DFT results

Within r2SCAN, orthorhombic Mg₄Te₃S (Pmm2) is found to have an electronic dielectric constant of 4.78.